DFT results

crystal  symmetry  case  functional  r_min(Si–Te), charge state q = +4 [Å]  off-center displacement of Si (charge state +4) [Å]  r_min(Si–Te), charge state q = 0 [Å]  off-center displacement of Si (charge state 0) [Å]  r_min(Si–Bi), charge state q = -2 [Å]  off-center displacement of Si (charge state -2) [Å]
Bi3SbTe6  R-3m, No. 166  substitutional silicon impurity at the tellurium site, ordered alloy, 3-fold Bi-coordinated 6c site, mean host bond length 3.07 Å  DD-RSH-CAM  2.59  2.24  2.65  0.21  2.81  0.20